First-principles data

[HISS+SOC] InCdSbSe, (11-20)-oriented film, about 9 Å thick (on the ordered crystal's own axes), with Bi for the outermost Sb: calculated band gap = 1.7 eV